At the HISS level, the Sr_Hf–H_i complex in monoclinic HfO2 in P21/c (N↑ − N↓ equivalent to 1 μB at q = 0 and 0 μB at q = -1) (remark: one charge is never the lowest (negative U); such values missed their lab check) shows a vertical emission energy for radiative electron capture at charge state 0 of 3.43 eV.